Simulation summary

Within r²SCAN, YNi4P2 in R-3m is found to have a spectral width of the indefinite-permittivity range of 0.00 eV and an average interband ε₂ between 800 and 2500 nm of 30.
Ag2Zn5 intermetallic in C2/m was studied in r²SCAN, where its spectral width of the indefinite-permittivity range equals 0.00 eV and its average interband ε₂ between 800 and 2500 nm equals 40.
LaNiRhAl2 in P4/nmm was studied in r²SCAN, where its spectral width of the indefinite-permittivity range equals 0.00 eV and its average interband ε₂ between 800 and 2500 nm equals 43.
Within r2SCAN+rVV10, PdSe2 in Cmce is found to have a spectral width of the indefinite-permittivity range of 0.00 eV and an average interband ε₂ between 800 and 2500 nm of 30.
Ca2Au4Zn5 in Fmmm was studied in r²SCAN, where its spectral width of the indefinite-permittivity range equals 0.00 eV and its average interband ε₂ between 800 and 2500 nm equals 37.
AuZnBi in R-3m was studied in r2SCAN+rVV10, where its spectral width of the indefinite-permittivity range equals 0.00 eV and its average interband ε₂ between 800 and 2500 nm equals 40.
RhPd2Cu intermetallic in R3m was studied in r²SCAN, where its spectral width of the indefinite-permittivity range equals 0.00 eV and its average interband ε₂ between 800 and 2500 nm equals 56.
Sc8Si3AsTe4 in R-3m was studied in r²SCAN, where its spectral width of the indefinite-permittivity range equals 0.00 eV and its average interband ε₂ between 800 and 2500 nm equals 9.4.
Zn5GaAl2 intermetallic in Pbam was studied in r²SCAN, where its spectral width of the indefinite-permittivity range equals 0.00 eV and its average interband ε₂ between 800 and 2500 nm equals 26.
Mg4Pt5In intermetallic in P4/mmm was studied in r²SCAN, where its spectral width of the indefinite-permittivity range equals 0.00 eV and its average interband ε₂ between 800 and 2500 nm equals 25.
SrAg4In6 intermetallic in P-6m2 was studied in r²SCAN, where its spectral width of the indefinite-permittivity range equals 0.00 eV and its average interband ε₂ between 800 and 2500 nm equals 71.
Within r²SCAN, BaPdAuGe2 in P4/nmm is found to have a spectral width of the indefinite-permittivity range of 0.00 eV and an average interband ε₂ between 800 and 2500 nm of 32.
Within r²SCAN, Pd12Bi3Te (palladium bismuth telluride) in P4/mmm is found to have a spectral width of the indefinite-permittivity range of 0.00 eV and an average interband ε₂ between 800 and 2500 nm of 31.
Within r²SCAN, LaIn in Pmma is found to have a spectral width of the indefinite-permittivity range of 0.00 eV and an average interband ε₂ between 800 and 2500 nm of 44.
Within r²SCAN, LaAl2C2 (lanthanum aluminum carbide) in P-3m1 is found to have a spectral width of the indefinite-permittivity range of 1.01 eV and an average interband ε₂ between 800 and 2500 nm of 1.3.
V4Mo4Cr intermetallic in I4/mmm was studied in r²SCAN, where its spectral width of the indefinite-permittivity range equals 0.00 eV and its average interband ε₂ between 800 and 2500 nm equals 45.